Simulation summary

| Formula | Space group | Method | Result |
|---|---|---|---|
| V5TiC4N2 | C2, no. 5 | r2SCAN | mean Ti–neighbor distance (6 nearest neighbors) 2.099 Å; mean V–neighbor distance (6 nearest neighbors) 2.077 Å |
| TiZr2Mg3N6 | C2/m, no. 12 | HSE06 | mean Ti–neighbor distance (6 nearest neighbors) 2.115 Å; mean Zr–neighbor distance (6 nearest neighbors) 2.193 Å |
| Ti3SnO8 | Immm | HSE06 | mean Ti–neighbor distance (6 nearest neighbors) 1.960 Å |
| TiZr3Mg2O10 | Cm, no. 8 | HSE06 | mean Ti–neighbor distance (6 nearest neighbors) 1.999 Å; mean Zr–neighbor distance (6 nearest neighbors) 2.093 Å |